Calculated properties

Crystal, Space group, Case, Functional, Remark, Result
TaFe4In, F-43m, "neutral N interstitial, 24-atom cell, from the pure elements", LDA, doubtful: it includes the strain energy of another functional's geometry, formation energy E_f -0.53 eV
Pb2CdS3, Imm2, "(100) surface, 4.2 Å film", r²SCAN+rVV10, doubtful: it includes the strain energy of another functional's geometry, surface energy per unit area 0.37 J/m^2
Ba3MgGe2, Ibam, -, MACE-MPA-0 (machine-learned potential), -, bulk modulus B_0 20 GPa
ordered Hf₀.₅Ti₀.₅Ni, "P2₁/m, #11", -, PBEsol, -, density of states within about 0.2 eV of the Fermi energy 0.780 states/eV per atom
(010) MgAu₃Zn₄ surface, "C2/m, #12", slab thickness = 3.6 Å, r2SCAN, -, vacuum work function 4.17 eV
Sc12GaAl3, P4/mmm, -, MS-PBEl, -, density of states within about 0.4 eV of the Fermi energy 1.253 states/eV per atom
In₄Al₄As₅Sb₃, "Cm, #8", "neutral Sb_In (site 3 of 4), 32 atoms per supercell, pure elements as reference", r²SCAN+D4+SOC, doubtful: it includes the strain energy of another functional's geometry, formation energy E_f 2.00 eV
Ti₂Fe₃Sb₂, "R3m, #160", "neutral Hᵢ, 28 atoms/cell", r2SCAN, "doubtful: the moment doesn't fit the electron count, so bands are partly filled on this k-mesh", net magnetic moment of the simulation cell (spin only) 14.11 Bohr magnetons; largest atomic spin magnetic moment 2.447 Bohr magnetons
(100) Ta₆CrRu surface, "I4/mmm, #139", slab thickness = 4.5 Å, PBEsol, -, calculated electronic band gap 0.00 eV
Sc₅Si₂Te₂, -, "film with its surfaces parallel to the (001) planes, about 11 Å thick, orientation given in the ordered crystal's axes, with yttrium in place of the outermost scandium", LDA, -, density of states within about 0.2 eV of the Fermi energy 0.963 states/eV per atom
(112̄0) K₂AgAuTe₂ surface, "P6̄m2, #187", slab thickness = 9.4 Å, PBEsol, -, ionization potential 4.57 eV
SrTi3O7, P21/m, -, HSE06, -, calculated electronic band gap 4.01 eV
PdTe, -, "(11-20) film, about 10 Å thick, with Ni for the outermost Pd", PBEsol, -, calculated electronic band gap 0.00 eV
Au₇CuAl₂, "I4/mmm, #139", "neutral V_Al, 30 atoms per supercell, pure elements as reference", BEEF-vdW, doubtful: it includes the strain energy of another functional's geometry, formation energy E_f 0.73 eV
BaCuCrTeS₂, "P2₁/m, #11", -, PBEsol, -, ΔE_f -0.91 eV per atom
Ca₂CoPt₃Si₄, "P4̄m2, #115", "neutral Co_Si (site 2 of 3), 30 atoms/cell", PBEsol+DMFT, -, maximum dynamically screened moment of a d shell in the paramagnetic state 1.003 Bohr magnetons; largest instantaneous d-shell magnetic moment 1.656 Bohr magnetons
TiNb₅Ge₃, "R3, #146", -, MS1, -, density of states within about 0.4 eV of the Fermi energy 0.541 states/eV per atom
RuCoNi, C2/m, "(100) surface, 10.5 Å film", r2SCAN, -, mean nearest-neighbour distance 2.475 Å; extent of the slab's atomic coordinates along the surface normal 8.668 Å; smallest interatomic separation 2.422 Å
(001) Mn₂CuAs₂O₈ surface, "P1̄, #2", slab thickness = 6.2 Å, r2SCAN, -, CBM depth below vacuum 5.82 eV
HfB, Cmcm, "(001) surface, 11.2 Å film", PBEsol, -, surface energy per unit area 2.96 J/m^2
ordered Mg₀.₈₇₅Zn₀.₁₂₅O, "P4/mmm, #123", "Ag_Mg (site 4 of 4), substituted fraction x = 1/28", HSE06, -, calculated widest DOS gap near the Fermi level E_F 2.523 eV; calculated energy gap between occupied and unoccupied states 1.768 eV; net magnetic moment of the simulation cell (spin only) 1 Bohr magnetons; largest atomic spin magnetic moment 0.494 Bohr magnetons
SnGeTeS₃, "P1, #1", -, r2SCAN, -, calculated electronic band gap 1.89 eV
Sr2CuFeO3S, P4/nmm, -, HSE03, doubtful: a reported test of magnetic order or of stability may not show what is said of it, magnetic moment 0.62 μ_B/atom
Ta₂IrRu₅Si₄, "I4/mmm, #139", -, PBEsol, -, transverse elastic wave velocity in the polycrystal 3.050 km s⁻¹; elastic Debye temperature θ_D 428.0 K